crystal  space group  theory  G_Hill [GPa]  Hill Young's modulus E_H [GPa]  C11 [GPa]  C12 [GPa]  C13 [GPa]  C33 [GPa]
GePbCSn  P3m1, No. 156  SevenNet-l3i5 (machine-learned potential)  14.13  38.76  85.38  43.78  30.43  76.49